crystal  space group  case  functional  result
Hf2Si2AsTe  P4/nmm  no spin  DFT-r2SCAN  bulk modulus B0 105 GPa
tetragonal KTiH5  #85  -  DFT-PBE  formation enthalpy -0.20 eV/atom
orthorhombic CsRuO3  #59  -  DFT-r2SCAN  D_calc 5.20 g/cc; ΔE vs. competing phases 4 meV per atom; E_coh per atom 4.50 eV/atom
cubic Rb2MnGeCl6  #225  -  DFT-HSE06  V/N 27.8 Å3/atom
orthorhombic CsAlTeS  #46  -  HSEsol  computed direct gap Eg^dir 3.62 eV; D_calc 4.13 g/cc; ΔE vs. competing phases 114 meV per atom
Sc2In  P63/mmc  -  DFT-r2SCAN  formation enthalpy -0.48 eV/atom
double perovskite NaCa2IO6  -  -  DFT-r2SCAN  D_calc 4.30 g/cc; ΔE vs. competing phases -37 meV per atom; E_coh per atom 4.35 eV/atom
tetragonal chlorine(V) fluoride (ClF5)  #79  -  DFT-HSE06  computed direct gap Eg^dir 5.36 eV